First-principles data

tetragonal BeMg3S4 in I-42m, #121 / PET-OMAD-S (machine-learned potential) / second-order elastic constant C44 31.14 GPa / ν (Hill average) 0.337 / longitudinal wave velocity of the polycrystalline aggregate 6.591 km s⁻¹ / transverse sound velocity vt of the polycrystalline aggregate 3.269 km s⁻¹ / elastic Debye temperature θD 401.4 K
rhombohedral Na5CuAs2 in R-3m, #166 / MACE-MPA-0 (machine-learned potential) / second-order elastic constant C44 3.61 GPa / ν (Hill average) 0.345
hexagonal Ti2V3N5 in P-6m2, #187 / SevenNet-l3i5 (machine-learned potential) / second-order elastic constant C44 70.41 GPa / ν (Hill average) 0.333 / longitudinal wave velocity of the polycrystalline aggregate 8.437 km s⁻¹ / transverse sound velocity vt of the polycrystalline aggregate 4.222 km s⁻¹ / elastic Debye temperature θD 672.7 K
trigonal Nb3TiGe2Sn2 in P3m1, #156 / PET-OMAD-S (machine-learned potential) / second-order elastic constant C44 125.5 GPa / ν (Hill average) 0.275 / longitudinal wave velocity of the polycrystalline aggregate 5.306 km s⁻¹ / transverse sound velocity vt of the polycrystalline aggregate 2.957 km s⁻¹ / elastic Debye temperature θD 366.2 K
rhombohedral WNbV2C3 in R3m, #160 / MACE-MPA-0 (machine-learned potential) / second-order elastic constant C44 99.85 GPa / ν (Hill average) 0.324 / longitudinal wave velocity of the polycrystalline aggregate 7.013 km s⁻¹ / transverse sound velocity vt of the polycrystalline aggregate 3.579 km s⁻¹ / elastic Debye temperature θD 537.4 K
tetragonal La10Ag8ZnAu in I4/mmm, #139 / SevenNet-0 (machine-learned potential) / second-order elastic constant C44 10.36 GPa / ν (Hill average) 0.414 / longitudinal wave velocity of the polycrystalline aggregate 2.913 km s⁻¹ / transverse sound velocity vt of the polycrystalline aggregate 1.118 km s⁻¹ / elastic Debye temperature θD 124.4 K
tetragonal Ti2CoAl5 in P4/mmm, #123 / EAM (force field) / second-order elastic constant C44 49.70 GPa / ν (Hill average) 0.319 / longitudinal wave velocity of the polycrystalline aggregate 6.181 km s⁻¹ / transverse sound velocity vt of the polycrystalline aggregate 3.188 km s⁻¹ / elastic Debye temperature θD 421.7 K
NiAlF6 in R-3 / PET-OMat-S (machine-learned potential) / second-order elastic constant C44 75.81 GPa / ν (Hill average) 0.108 / longitudinal wave velocity of the polycrystalline aggregate 5.805 km s⁻¹ / transverse sound velocity vt of the polycrystalline aggregate 3.847 km s⁻¹ / elastic Debye temperature θD 555.3 K
Sn2GeSi in R3m / PET-MAD-S 1.6 (machine-learned potential) / second-order elastic constant C44 23.28 GPa / ν (Hill average) 0.290 / empirically estimated Vickers hardness 3.877 GPa / longitudinal wave velocity of the polycrystalline aggregate 4.184 km s⁻¹ / transverse sound velocity vt of the polycrystalline aggregate 2.275 km s⁻¹ / elastic Debye temperature θD 248.0 K
tetragonal CuIn2SbSe2 in I-4m2, #119 / r2SCAN / second-order elastic constant C44 28.34 GPa / ν (Hill average) 0.322 / longitudinal wave velocity of the polycrystalline aggregate 3.794 km s⁻¹ / transverse sound velocity vt of the polycrystalline aggregate 1.943 km s⁻¹ / elastic Debye temperature θD 213.5 K
rhombohedral Sc4PdPt2Ga in R-3m, #166 / MACE-MPA-0 (machine-learned potential) / second-order elastic constant C44 35.10 GPa / ν (Hill average) 0.338 / longitudinal wave velocity of the polycrystalline aggregate 4.349 km s⁻¹ / transverse sound velocity vt of the polycrystalline aggregate 2.154 km s⁻¹ / elastic Debye temperature θD 273.7 K
rhombohedral KBrF2 in R-3m, #166 / vdW-DF-cx / second-order elastic constant C44 -1.45 GPa
tetragonal FeNi4In5 in P4/mmm, #123 / MACE-MPA-0 (machine-learned potential) / second-order elastic constant C44 58.41 GPa / ν (Hill average) 0.362 / longitudinal wave velocity of the polycrystalline aggregate 4.122 km s⁻¹ / transverse sound velocity vt of the polycrystalline aggregate 1.918 km s⁻¹ / elastic Debye temperature θD 256.4 K
tetragonal Ti3Co2Cu in P4/mmm, #123 / EAM (force field) / second-order elastic constant C44 87.84 GPa / ν (Hill average) 0.383
RuPt6Ni in P4/mmm, on the lattice of RuIr6Ni / SevenNet-0 (machine-learned potential) / second-order elastic constant C44 127.5 GPa / ν (Hill average) 0.401 / longitudinal wave velocity of the polycrystalline aggregate 4.695 km s⁻¹ / transverse sound velocity vt of the polycrystalline aggregate 1.905 km s⁻¹ / elastic Debye temperature θD 265.9 K
rhombohedral SnBi2ZrO6 in R3, #146 / MACE-MPA-0+D3(BJ) (machine-learned potential) / second-order elastic constant C44 15.07 GPa / ν (Hill average) 0.425 / longitudinal wave velocity of the polycrystalline aggregate 3.340 km s⁻¹ / transverse sound velocity vt of the polycrystalline aggregate 1.207 km s⁻¹ / elastic Debye temperature θD 163.5 K
tetragonal Au5AgP in P4/mmm, #123 / PET-OMat-S (machine-learned potential) / second-order elastic constant C44 15.23 GPa / ν (Hill average) 0.432 / longitudinal wave velocity of the polycrystalline aggregate 3.007 km s⁻¹ / transverse sound velocity vt of the polycrystalline aggregate 1.040 km s⁻¹ / elastic Debye temperature θD 133.8 K
tetragonal YPt2B2C (yttrium platinum borocarbide) in I4/mmm, #139 / PET-OMat-S (machine-learned potential) / second-order elastic constant C44 61.38 GPa / ν (Hill average) 0.320 / longitudinal wave velocity of the polycrystalline aggregate 5.381 km s⁻¹ / transverse sound velocity vt of the polycrystalline aggregate 2.771 km s⁻¹ / elastic Debye temperature θD 393.2 K
trigonal NiAgB2F8 in P-3m1, #164 / SevenNet-l3i5 (machine-learned potential) / second-order elastic constant C44 11.39 GPa / ν (Hill average) 0.214 / longitudinal wave velocity of the polycrystalline aggregate 3.122 km s⁻¹ / transverse sound velocity vt of the polycrystalline aggregate 1.884 km s⁻¹ / elastic Debye temperature θD 254.1 K
tetragonal Li3VO4 (trilithium vanadate) in I4/mmm, #139 / PET-OMat-S (machine-learned potential) / second-order elastic constant C44 93.23 GPa / ν (Hill average) 0.169 / longitudinal wave velocity of the polycrystalline aggregate 7.621 km s⁻¹ / transverse sound velocity vt of the polycrystalline aggregate 4.808 km s⁻¹ / elastic Debye temperature θD 773.0 K
rhombohedral BaPbPCl in R3m, #160 / PET-MAD-S 1.6 (machine-learned potential) / second-order elastic constant C44 8.08 GPa / ν (Hill average) 0.248 / longitudinal wave velocity of the polycrystalline aggregate 2.526 km s⁻¹ / transverse sound velocity vt of the polycrystalline aggregate 1.463 km s⁻¹ / elastic Debye temperature θD 150.8 K
hexagonal LiIBr2 in P63/mmc, #194 / WC / second-order elastic constant C44 -2.56 GPa
trigonal CdHg5SSe5 in P3m1, #156 / PET-MAD-S 1.6 (machine-learned potential) / second-order elastic constant C44 12.53 GPa / ν (Hill average) 0.363 / longitudinal wave velocity of the polycrystalline aggregate 3.037 km s⁻¹ / transverse sound velocity vt of the polycrystalline aggregate 1.406 km s⁻¹ / elastic Debye temperature θD 153.5 K
rhombohedral NiCu2Sn4 in R-3m, #166 / PET-OMat-S (machine-learned potential) / second-order elastic constant C44 30.91 GPa / ν (Hill average) 0.348 / longitudinal wave velocity of the polycrystalline aggregate 3.811 km s⁻¹ / transverse sound velocity vt of the polycrystalline aggregate 1.840 km s⁻¹ / elastic Debye temperature θD 227.1 K